Calculated properties

SnPb2S3 [Immm] (+4.5% biaxial strain in the (001) plane) was studied in PBEsol, where its longest Pb–neighbour distance in the first coordination sphere equals 3.057 angstrom and its out-of-plane strain ε_⊥ for the (001) orientation equals -3.221 %.
the lead tin oxide Pb₂SnO₃ [P2₁/m] (uniaxial strain ∥ [100]: -1.2%) was studied in rev-vdW-DF2, where its longest Pb–neighbour distance in the first coordination sphere equals 2.375 angstrom and its mean lateral strain ε_lat equals 0.140 %.
Within PBEsol, Pb2ZrTiO6 [Amm2] (+1.5% biaxial strain in the (001) plane) is found to have a longest Pb–neighbour distance in the first coordination sphere of 3.027 angstrom and an out-of-plane strain ε_⊥ for the (001) orientation of -1.889 %.
Pb₄SSe₂Te [Pmm2] was studied in rev-vdW-DF2, where its longest Pb–neighbour distance in the first coordination sphere equals 3.320 angstrom.
Within PBE, intermetallic PbBi [C2/m] (under biaxial strain of -1.6% in the (001) plane) is found to have a longest Pb–neighbour distance in the first coordination sphere of 3.397 angstrom and an out-of-plane strain ε_⊥ for the (001) orientation of 3.667 %.
the sodium gold lead germanide Na₂Au₂PbGe [Cm] (under biaxial strain of +3% in the (001) plane) was studied in PBE, where its longest Pb–neighbour distance in the first coordination sphere equals 2.972 angstrom and its out-of-plane strain ε_⊥ for the (001) orientation equals -3.108 %.
the lead lanthanum niobium oxide Pb₂LaNbO₆ [Pmm2] was studied in PBEsol, where its longest Pb–neighbour distance in the first coordination sphere equals 2.784 angstrom.
the lithium lanthanum lead phosphide LiLaPbP₂ [Pmmm] (under biaxial strain of -1.5% in the (001) plane) was studied in PBE, where its longest Pb–neighbour distance in the first coordination sphere equals 2.962 angstrom and its out-of-plane strain ε_⊥ for the (001) orientation equals 0.800 %.
Within PBEsol, Pb₃CdSeTe₃ [Pmmm] (uniaxial strain ∥ [010]: -3.6%) is found to have a longest Pb–neighbour distance in the first coordination sphere of 3.230 angstrom and a mean lateral strain ε_lat of 0.267 %.
Sr2PbO4 [Pbam] was studied in PBEsol, where its longest Pb–neighbour distance in the first coordination sphere equals 2.297 angstrom.
Within r²SCAN, Pb5C3Ge2 [P3m1] (at 1.5 GPa) (remark: doubtful) is found to have a longest Pb–neighbour distance in the first coordination sphere of 3.497 angstrom.
Within PBEsol, Pb₄Cd₄S₇Se [Cm] (uniaxial strain ∥ [001]: +1.2%) is found to have a longest Pb–neighbour distance in the first coordination sphere of 3.299 angstrom and a mean lateral strain ε_lat of -0.280 %.
Within PBEsol, the barium lead titanium oxide BaPbTi₂O₆ [Pmm2] is found to have a longest Pb–neighbour distance in the first coordination sphere of 2.800 angstrom.
the lead aluminum zirconium oxide PbAl₂ZrO₆ [Imm2] (under biaxial strain of -1.5% in the (010) plane) was studied in PBEsol, where its longest Pb–neighbour distance in the first coordination sphere equals 2.511 angstrom and its out-of-plane strain ε_⊥ for the (010) orientation equals 1.558 %.
Within PBEsol, BaPbHfZrO6 [Pmmm] is found to have a longest Pb–neighbour distance in the first coordination sphere of 2.937 angstrom.
Within r²SCAN, RbPbI₂Br [Pmmm] is found to have a longest Pb–neighbour distance in the first coordination sphere of 3.258 angstrom.